| Crystal | Space group | Case | Method | Remark | Result |
|---|---|---|---|---|---|
| cubic GaAs | - | V_Ga, M_tot = 1 μ_B at q = -2, M_tot = 0 μ_B at q = -3 | HISS | such values missed their lab check | relaxation energy (charge -2, from the geometry of charge -3) 0.24 eV; Huang Rhys factor (charge -2, from the geometry of charge -3) 19; effective phonon energy (charge -2, along the -2/-3 configuration coordinate) 13 meV; relaxation energy (charge -3, from the geometry of charge -2) 0.36 eV; Huang Rhys factor (charge -3, from the geometry of charge -2) 25; effective phonon energy (charge -3, along the -2/-3 configuration coordinate) 14 meV |
| amorphous In-Ga-Zn oxide (In:Ga:Zn = 2:1:2) | - | O atom (bonded to 2 In and 2 Zn at 1.94 to 2.26 Å) (the higher in coupling of 2 such), defect-free, quenched sample 1 | LAK on r2SCAN geometries | such values missed their lab check; a learned potential made the glass | quadrupole coupling C_Q of ¹⁷O 1.89 MHz |
| In₂O₃ in the amorphous state | - | O atom (bonded to 4 In; 3.01 Å from the defect) at interstitial H (charge +1; as a hydroxyl; nearest metals In at 2.5 Å, In at 2.6 Å, In at 2.7 Å, In at 2.8 Å and In at 3.0 Å) | LAK on r2SCAN geometries | such values missed their lab check; a learned potential made the glass; the sign means little, as η is near 1 | quadrupole coupling C_Q of ¹⁷O -2.12 MHz |
| polar orthorhombic (Pca21) ZrO2 with Ce on 18.8% of the cation sites | - | stress-free, one quasi-random Zr26Ce6O64 cell, single domain, axis 1 the long one and 3 along the polarization as counted from fluorite | HSE06 hybrid DFT | not checked against measurements | elastic constant C44 78 GPa; elastic constant C55 63 GPa; elastic constant C66 96 GPa |
| gas-phase dissociative ionization e⁻ + SeMe(SMe) → Se(SMe) + CH3⁺ + 2 e⁻ | - | - | CCSD(T)//ωB97X-D3(BJ) | not checked against measurements | thermochemical threshold energy at 0 K 12.10 eV |
| the gas-phase dissociative ionization e⁻ + GaCl2(OMe) → GaCl(OMe) + Cl⁺ + 2 e⁻ | - | - | B2GP-PLYP-D3(BJ)//ωB97X-D3(BJ) | not checked against measurements | thermochemical threshold energy at 0 K 17.07 eV |
| Mo(NH₃)F₄* on the Mo/N-terminated β-Mo₂N(001) surface | - | - | r2SCAN+rVV10//rev-vdW-DF2 | the same calculation in rev-vdW-DF2 missed its lab check; may include the slab's own magnetism | formation energy (against Mo(s), HF(g), NH3(g) and H2(g)) -7.29 eV |
| H scission step SiH₃OC(CH₃)(CHC(CH₃)(O))* → SiH₂OC(CH₃)(CHC(CH₃)(O))* + H* on the (110) facet of Mo | - | - | harmonic transition-state theory on rev-vdW-DF2 | this method missed its lab check on barriers; a lower, chelated state may have been missed; it probably has a faster way to split | log10 of the forward rate constant in s⁻¹ (200 °C) 13.0; log10 of the forward rate constant in s⁻¹ (300 °C) 13.1; log10 of the forward rate constant in s⁻¹ (400 °C) 13.1 |
| ScSi | Cmcm | Siᵢ | r2SCAN meta-GGA | not checked against measurements | effective formation energy (stoichiometric crystal at 300 °C) 3.33 eV |
| surface dissociation step TiNF₃* + * → TiNF₂* + F* on N/Ti-terminated TiN(100) | - | - | RPBE//rev-vdW-DF2 | - | activation barrier from the adsorbed reactant 1.33 eV |
| amorphous InGaZnO4 | - | O atom (bonded to 2 In and 2 Zn; 2.65 Å from the defect) at an O vacancy holding one H (charge -1; as H on metal; the missing O was bonded to 1 In, 2 Ga and 1 Zn; nearest metals Ga at 2.0 Å, Zn at 2.0 Å, Ga at 2.2 Å, In at 2.4 Å and Zn at 3.3 Å) | r2SCAN meta-GGA | not checked against measurements; a learned potential made the glass; it may ionize in a larger cell; metals trap two of the electrons, and in HSE06 such forms are almost never as stable as charge +1; without the cell's charged background, about 0.2 eV higher per unit of positive charge; with the core hole its sign may differ | initial-state O 1s binding-energy shift (relative to its element's mean in the defect-free film) -0.03 eV; initial-state O 1s binding-energy shift (relative to the same atom without the defect) 0.06 eV |
| gas-phase dissociation GaMe2(OtBu) → GaMe2 + OtBu | - | - | ωB97M-V//ωB97X-D3(BJ) | not checked against measurements | bond dissociation energy at 0 K 4.11 eV |
| aminated monoclinic HfO₂(001) with 3.8 × 10¹⁴ cm⁻² bridging NH₂ and 3.8 × 10¹⁴ cm⁻² bridging OH | - | surface N atom (bonded to 3 H and Hf; donating 2 H bonds to O; 0.9 Å above the adsorbate-free surface's top heavy atom) beside reacted acetic acid (split into C2H3O2 (on Hf) and H (on N)), surface coverage 0.95 nm⁻² | r2SCAN ΔSCF on r2SCAN+rVV10 geometries | its lab check passed, but had no case like this; the surface is metastable, as it has a lower form; other products may be lower | core-level N 1s binding energy (from the vacuum level of the adsorbate-free surface, calibrated to one measured line) 404.29 eV |
| reaction RuCp2(g) + 6 O3(g) → Ru(s) + 8 CO2(g) + 2 CO(g) + 5 H2(g) | - | - | optB88-vdW//rev-vdW-DF2 | this method missed its lab check, putting depositions too far uphill | electronic reaction energy -42.85 eV; reaction free energy with each gas at 1 bar (200 °C) -48.62 eV; reaction free energy with each gas at 1 bar (300 °C) -49.69 eV; reaction free energy with each gas at 1 bar (400 °C) -50.75 eV |
| wurtzite AlN with Mg on 16.7% of the cation sites and Ta on 8.33% of the cation sites | - | (0001) film at -3% biaxial strain, one quasi-random Al36Mg8Ta4N48 cell | r2SCAN+rVV10 | - | density 4.191 g/cm³; effective polar phonon frequency (perpendicular to c) 671 cm-1; effective polar phonon frequency (along c) 616 cm-1 |
| H-terminated Si(110) (one H per top-layer Si atom) | - | Xe atom (no bond to the surface) of reacted XeF2 (split into Xe (with no bond to the surface) and 2 × F (on Si)), surface coverage 0.80 nm⁻² | r2SCAN on r2SCAN+rVV10 geometries | other products may be lower | Bader charge of Xe (ground state) 0.01 e; Bader charge of Xe (with the core hole, counting its charge) 0.97 e; adsorbate's gain of Bader electrons with the core hole (which overstates the charge transfer) 0.07 |
| gaseous GaCl | - | name: gallium monochloride | ωB97X-D3(BJ) | - | Hirshfeld charge on the Ga atom 0.30 e; Hirshfeld charge on the Cl atom -0.30 e |
| wurtzite AlN alloyed with Yb at 25% of the cation sites | - | fully relaxed, single Al₃₆Yb₁₂N₄₈ SQS | DFT (PBEsol) | - | static permittivity perpendicular to c (at fixed strain) 9.63; static permittivity along c (at fixed strain) 12.38 |
| SiC | P6₃mc | substitutional Hf on the Si site at the (5,3) triple Shockley stacking fault on the (0001) plane, 4H polytype, Zhdanov symbol read towards the Si-terminated face, charge state q = 0 | PBEsol on rescaled r2SCAN geometries (VASP) | not checked against measurements | segregation energy (on the site nearest the fault plane, negative if bound, from the bulk's cubic site) 0.152 eV; segregation energy (on the lowest site near the fault, negative if bound, from the bulk's cubic site) 0.013 eV |
| interstitial O in amorphous In-Ga oxide (In:Ga = 3:1) | - | at a site where it rests at charge 0 as a peroxide ion, with O bonded to Ga at 2.03 Å, Ga at 2.03 Å, In at 2.22 Å, and O bonded to In at 2.25 Å, In at 2.29 Å | HSE06 (relaxed in HSE06) | a learned potential made the glass; not checked against measurements, and a related check on crystals missed; the RPA puts such levels lower in energy; one site in one model | transition level below conduction band (0/-2) 0.83 eV |
| bromellite (BeO) | - | Naᵢ, at the chemical-potential limit giving the lowest formation energy, Δμ(Na) = 0 eV (elemental reference) | r2SCAN with HSE06 band edges | a lower state may be missing; not checked against measurements | formation energy with Fermi level at valence band top (charge +1) 1.31 eV; formation energy with Fermi level in mid gap 6.09 eV |
| first transition state in the aqueous cleavage of the Al-O bond of [Al(OH)3-OSi(OH)3]⁻ (a cluster model of a silicate of Al) by HCl | - | 3 further explicit waters, etchant at 1 mol/L, its parts already together, a path on which the metal first binds the new group; at this point: Al-Cl forms and H transfer | ωB97M-V/SMD//B3LYP-D4 | - | Al-O Wiberg bond order (bond to the leaving group) 0.38; intrinsic atomic orbital charge on the central Al 1.38 e; intrinsic atomic orbital charge on the leaving O -0.97 e; Al-Cl Wiberg bond order (forming bond) 0.42 |
| F_O in amorphous In-Ga-Zn-O (In:Ga:Zn = 4:2:3) | - | charge -1, as a fluoride ion, with two electrons trapped near it, with F bonded to Ga at 2.01 Å, In at 2.30 Å, In at 2.32 Å | r2SCAN meta-GGA | a learned potential made the glass; in a larger cell the conduction band may take its electrons | highest harmonic wavenumber of the defect's atoms, with the host held 363 cm-1; Bader charge of that F -0.81 e |
| Cu | Fm3̄m | freestanding 1.86-nm-thick (111)-oriented thin film, slab of 9 atomic layers, ordered N adlayer (9 atoms/nm²) on the top surface, 300 K, transport along [12̄1] | r2SCAN meta-GGA | not checked against measurements; the adsorbed layer is unstable against desorbing as molecules | ballistic conductance per width 21.1 G₀/nm; ballistic conductance per cross-sectional area 0.880 ×10¹⁵ S/m²; ratio to the bulk's ballistic conductance per area 0.780; ratio to the bulk's conductivity (at the same constant relaxation time) 0.554; ratio to the clean film's ballistic conductance (along the same crystal direction) 0.799 |